* 4H-SiC (P63mc), interstitial F next to interstitial O, 4H polytype, charge -1, on the C site with 4 Si at 1.88 to 1.90 Å, atom: O with 1 C at 1.43 Å and 2 Si at 1.63 to 1.91 Å, part of the defect: r²SCAN ΔSCF (remark: such values missed their lab check) ΔEB(O 1s) relative to O_C (q = +2) -2.69 eV, initial-state component of the O 1s XPS chemical shift, referenced to oxygen substituting for carbon in the +2 charge state -3.49 eV, final-state relaxation contribution to the O 1s BE shift (reference: O on the C sublattice at charge +2) 0.80 eV
* InGaZnO4 (amorphous), O atom (neighbours Ga at 1.90 Å (which has 4 O), Zn at 2.14 Å (4 O), In at 2.18 Å (4 O), Zn at 2.22 Å (4 O); 2.51 Å from the defect) at an O vacancy (charge +2; the missing O was bonded to 1 Ga and 3 Zn; nearest metals Zn at 2.1 Å, Zn at 2.1 Å, Ga at 2.1 Å, Zn at 2.3 Å and Ga at 3.1 Å): HSE06 ΔSCF on r²SCAN geometries (remark: not checked against measurements; a learned potential made the glass; without the cell's charged background, about 0.2 eV higher per unit of positive charge) O 1s BE shift vs. mean O BE of the defect-free film 0.89 eV
* HfO2/SiO2 on Si(110), O atom (bonded to 2 Si at 1.61 to 1.62 Å with an angle of 120°; 2.4 Å into the amorphous SiO2 from the Si/SiO2 interface at the channel's upper face) in a stack: r²SCAN ΔSCF on HSE06 geometries (remark: atoms' shifts narrowly missed their lab check; one small model of the interface) O 1s binding energy shift with respect to the average peak position within the amorphous SiO2 on the upper surface of the channel 0.10 eV
* amorphous In-Zn mixed oxide with a molar In-to-Zn ratio of 2:1, O atom (neighbours In at 2.12 Å (which has 5 O), In at 2.15 Å (6 O), In at 2.39 Å (6 O), In at 2.40 Å (6 O)), melt-quench model no. 2, without defects: r²SCAN ΔSCF (remark: not checked against measurements; a learned potential made the glass) O 1s BE shift vs. mean O BE of the defect-free film 0.36 eV
* clean NiAl(110) surface, O atom (bonded to 2 Al and Ni of the surface; one of 2 alike) of reacted O2 (split into 2 × O (on Al and Ni)), adsorbate coverage of 1.08 per nm²: RPBE ΔSCF on r²SCAN+rVV10 geometries (remark: not checked against measurements; other products may be lower) ΔEB(O 1s) relative to O bound to 2 H in H2O(g), with the adsorbate-free work function φ added to the Fermi-referenced EB -5.53 eV
* a-HfO2-coated a-Al2O3, O atom (bonded to 3 Hf at 2.06 to 2.12 Å; 1.5 Å from the defect's centre; 5.9 Å into the amorphous HfO2 from the interface) at interstitial H (charge +1; 4.7 Å into the amorphous HfO2 from the interface) in a stack: PBEsol ΔSCF on HSE06 geometries (remark: atoms' shifts narrowly missed their lab check; one small model of the interface) O 1s core-electron binding energy shift (ΔCEBE), zeroed at the interior average of the amorphous HfO2 film without the defect 0.30 eV, initial-state O 1s CLS vs. the mean line of the defect-free a-HfO2 interior 0.15 eV, O 1s final-state shift, referenced to the mean peak position in the interior of the pristine amorphous HfO2 0.15 eV
* clean Ir(111), O atom (in C6H5CoO; bonded to C) of the adsorbed product of the step CoCp(CO)2 → Co(C5H5)(CO)* + CO*, adsorbate coverage of 0.98 per nm²: RPBE ΔSCF on r²SCAN+rVV10 geometries (remark: not checked against measurements; the product may have lower forms) core-level O 1s binding-energy shift (relative to O bonded to C in gaseous CoCp(CO)2, after adding the adsorbate-free surface's work function) -2.60 eV
* amorphous In-Ga-Zn oxide (In:Ga:Zn = 2:1:2), O atom (neighbours Zn at 1.91 Å (which has 4 O), In at 2.14 Å (5 O), In at 2.21 Å (6 O), Zn at 2.24 Å (5 O)), defect-free, quenched sample 2: HSE06 ΔSCF on r²SCAN geometries (remark: not checked against measurements; a learned potential made the glass) O 1s BE shift vs. mean O BE of the defect-free film -0.47 eV